Formula; Space group; Case; Theory; Remark; Result
orthorhombic Ga6AlP4As3; Imm2, No. 44; Si-on-P substitution (SiP) (site 2 of 4), substituted fraction x = 1/8; r2SCAN meta-GGA; -; substitution energy 1.86 eV
orthorhombic PtNiCuAl; Pmmm, No. 47; neutral H interstitial defect (H_i), supercell size: 32 atoms, reference: pure elements; PET-OMAD-S (machine-learned potential); -; defect formation energy 0.00 eV
rhombohedral Ag4Cu3Al; R3m, No. 160; Au-on-Ag substitution (AuAg) (site 1 of 4), substituted fraction x = 1/16; r2SCAN meta-GGA; -; "lattice constant a 2.809 Å; lattice constant c 52.65 Å; mean distance from the doped site to its 12 nearest neighbours 2.815 Å; change in volume per atom 0.106 %"
double perovskite Sr2GdRuO6; -; neutral antisite Gd on the Ru sublattice (GdRu), 40 atoms per supercell; SCAN+rVV10; not the ground state; "net spin moment of the cell 42 μB; largest spin moment on one atom 6.828 μB"